Calculations on the reaction Ru(Me-amd)2(CO)* → Ru(Me-amd)2* + CO* on Ru(10-11) (Me-amd: N,N'-dimethylacetamidinate) with harmonic transition-state theory on rev-vdW-DF2 (remark: this method missed its lab check on barriers) yield a log10(k<sub>f</sub>/s⁻¹) at 200 °C of 10.6, a log10(k<sub>f</sub>/s⁻¹) at 300 °C of 11.1, a log10(k<sub>f</sub>/s⁻¹) at 400 °C of 11.4 and a log10 of the backward rate constant in site⁻¹ s⁻¹ at 300 °C and unit coverages of 5.9.